Simulation summary

formula	symmetry	case	method	result
Sn₄Se₃SC₄N₄F₄	Pm	(001)-plane biaxial strain: +1.5%, cell clamped out of plane	r²SCAN+rVV10	mean distance to the nearest neighbour 1.705 Å; shortest distance from F to its first shell of neighbours 2.199 Å; longest distance from F to its first shell of neighbours 2.574 Å
Co3NiAl2	Cm	-	OFR2	net moment 0.6 μB/atom